First-principles data

According to r2SCAN+rVV10, orthorhombic Sc2MnTeO8 [Cmmm] (no spin) has an E − EFM (FM-initialized reference) of 1877 meV per Mn atom. According to vdW-DF-cx+SOC, HfMnGaC [P-6m2] (no spin) (remark: doubtful: it includes the strain energy of another functional's geometry) has an E − EFM (FM-initialized reference) of 80.56 meV per Mn atom. At the PBEsol level, thortveitite-type manganese(II) diarsenate (no spin) shows an E − EFM (FM-initialized reference) of 489.1 meV per Mn atom. At the BEEF-vdW level, monoclinic MnS6F2 [C2/m] (no spin) (remark: doubtful: it includes the strain energy of another functional's geometry) shows an E − EFM (FM-initialized reference) of 2388 meV per Mn atom.